First-principles data

Ge$_5$Sn (P3m1, no. 156), neutral germanium-site vacancy (site 4 of 5), Sn-rich limit, 24-atom supercell; MACE-MPA-0 (machine-learned potential); defect formation energy: 1.79 eV
BP (P$\bar{6}$m2, no. 187); GFN1-xTB (tight binding); theoretical widest band gap in the vicinity of the Fermi level: 0.688 eV; theoretical energy of the lowest unoccupied state relative to the highest occupied state: 0.688 eV; vs experimental value: BP (adamantine, F-43m): band gap = 2.0 eV (300 K)